Calculated properties

compound; method; minimum adsorbate–surface O–Ru distance [Å]; minimum adsorbate–surface B–Ru distance [Å]; adsorbate O–B bond length [Å]
OBO* on Ru(0001); rev-vdW-DF2; 2.14; 2.46; 1.29